Calculated properties

CeAg2Br8 (cerium silver bromide) (C2/m) by r²SCAN+rVV10 -> formation energy -0.91 eV per atom
Pu2H2I3Br (P3m1) by r²SCAN+rVV10 -> formation energy -1.30 eV per atom
Tc(CO)3(OH)·H2O (I-4) by r²SCAN+rVV10 -> formation energy -0.98 eV per atom
Ca2MgPtAl3Ge2 (Amm2) by r²SCAN -> formation energy -0.71 eV per atom
C16H12Cl2F2N2 (P21/c) by r²SCAN+rVV10 -> formation energy -0.13 eV per atom
Cs2Tl2TeSe2 (C2/m) by r²SCAN+rVV10 -> formation energy -0.80 eV per atom
PSeCl (C2/m) by r²SCAN+rVV10 -> formation energy -0.37 eV per atom
BaLa4S6 (Cmcm) by r²SCAN+rVV10 -> formation energy -2.46 eV per atom
K3Y2PaTe6 (potassium yttrium protactinium telluride) (C2/m) by r²SCAN+rVV10 -> formation energy -1.48 eV per atom
Li3Mg2SbO6 (C2/m) by r²SCAN -> formation energy -2.36 eV per atom
Cs4ZrTe4 (cesium zirconium telluride) (P42/nmc) by r²SCAN+rVV10 -> formation energy -1.28 eV per atom
RbAc5Te8 (I-4) by r²SCAN+rVV10 -> formation energy -1.89 eV per atom
intermetallic Sc3Pd2Al7 (R-3m) by r²SCAN -> formation energy -0.68 eV per atom
LiTl3Np2Te6 (lithium thallium neptunium telluride) (C2/m) by r²SCAN+rVV10 -> formation energy -0.84 eV per atom
NASICON-type Na4Hf2Ge3O12 by r²SCAN -> formation energy -2.46 eV per atom
Mg4Pd3In (P4/mmm) by r²SCAN -> formation energy -0.57 eV per atom
Ba2InWO6 (I4/mmm) by r²SCAN+U -> formation energy -2.64 eV per atom
NbMnRuGe (niobium manganese ruthenium germanide) (F-43m) by r²SCAN -> formation energy -0.24 eV per atom
intermetallic Nb6Mo3Mn (P21/m) by r²SCAN -> formation energy -0.06 eV per atom
intermetallic Mg4Hf (I4/mmm) by r²SCAN -> formation energy 0.05 eV per atom
intermetallic ScZr2Nb (P4/mmm) by r²SCAN -> formation energy 0.10 eV per atom
LaCo2BP (I4mm) by r²SCAN -> formation energy -0.71 eV per atom
intermetallic Ta3Mo4 (R-3m) by r²SCAN -> formation energy -0.20 eV per atom
Rb2AgCl7 (rubidium silver chloride) (C2/m) by r²SCAN+rVV10 -> formation energy -1.20 eV per atom